Q: What does DFT (LDA) give for Ag-doped, O-deficient tetragonal ZrO2 (P42/nmc) with Ag on 6.25% of cation sites and compensating vacancies on 4.69% of O sites (zero stress, one Zr30Ag2O61 special quasirandom structure (SQS)) (remark: not checked against measurements)?
A: The minimum pseudocubic lattice parameter is 5.050 Å, the intermediate pseudocubic lattice parameter is 5.054 Å and the largest pseudocubic lattice parameter is 5.084 Å.

Q: What does DFT (r2SCAN) give for Cl solute at the Σ9 (114)[1-10] STGB in bcc Mo (interstitial solute, areal density 4.75 nm⁻²) (remark: the solute changed the boundary's structure)?
A: The d_min(Cl-Mo) is 2.32 Å, the net Bader charge of the Cl solute atom is -0.90 e and the increase in normal expansion over the pure, solute-free grain boundary is 0.63 Å.

Task: estimate the RPBE//rev-vdW-DF2 result for loss of one H atom from adsorbed CH2CHCH to the surface, forming CHCHCH* and H*, on Si-terminated TiSi2 (C54) (111) (remark: the surface itself rearranges).
Answer: energy barrier for the surface reaction from the adsorbed initial state 0.89 eV

Q: What does rev-vdW-DF2 give for the reaction SiBr2I* → SiBr2* + I* on Si-terminated TiSi(210) (axes b < c < a) (remark: this method missed its lab check; no saddle, as the path falls straight to the products; the top lies below the separated reactants or products)?
A: The energy barrier of the proposed pathway from the adsorbed reactant is -0.07 eV.

Q: What does DFT (r2SCAN) give for a Si dangling bond (backed by two Si and one O) with added H near the interface of HfO2/SiO2 on Si(001) (model 2) (0.6 Å into the Si from interface 4, the lower (001) face of Si against SiO2) (remark: one site in one model; a lower structure may be missing; the same calculation in HSE06 missed its lab check)?
A: The H binding energy at fixed charge state q = 0 (free-atom reference, positive = bound) is 3.66 eV, the BE relative to gas-phase atomic H (EF − EV = 0 in Si, positive = favorable binding) is 3.66 eV, the binding energy relative to an isolated H atom with the Fermi level at Si midgap (positive = bound) is 3.66 eV and the binding energy relative to an isolated H atom with the Fermi level at the Si conduction band minimum (positive = bound) is 3.66 eV.

Q: What does ωB97M-V/SMD//B3LYP-D4 give for the aqueous cleavage of the Si-C bond of SiF3-CH3 (a cluster model of a low-k organosilicate) by water (helped by NH3) (3 further explicit waters, etchant at 1 mol/L, associative path) (remark: this method missed its lab check; the change with temperature is unreliable)?
A: The Δ‡G at 80 °C (greatest increase from the reactants or any preceding local minimum) is 144.8 kJ/mol and the log10 of the reaction rate per bond in 1/s from the Eyring equation at 80 °C with 1 M etchant is -8.5.

Task: estimate the transition-state theory with Eckart tunneling on ωB97M-V//ωB97X-D3(BJ) result for gas-phase abstraction from Cu(dmap)2 by atomic H to form Cu(CH3N(CH2)CH2CH(CH3)O)(dmap) and H2 (dmap: 1-dimethylamino-2-propoxide) (remark: not checked against measurements; spin-contaminated).
Answer: log10(k∞/cm³ molecule⁻¹ s⁻¹) at 100 °C -16.2, log10(k∞/cm³ molecule⁻¹ s⁻¹) at 200 °C -15.1, log10(k∞/cm³ molecule⁻¹ s⁻¹) at 300 °C -14.4 and log10(k∞/cm³ molecule⁻¹ s⁻¹) at 400 °C -13.9

Q: What does transition-state theory on ωB97M-V//PBE0-D3(BJ) give for the gas-phase reaction HfCl4 + H2S → HfCl3(SH) + HCl (remark: not checked against measurements; the barrier from the reactants' complex may be much higher)?
A: The log10 of the effective first-order rate constant in s⁻¹ for 100 Pa of coreactant at 200 °C is -4.5, the log10 of the effective first-order rate constant in s⁻¹ for 100 Pa of coreactant at 300 °C is -3.1 and the log10 of the effective first-order rate constant in s⁻¹ for 100 Pa of coreactant at 400 °C is -2.2.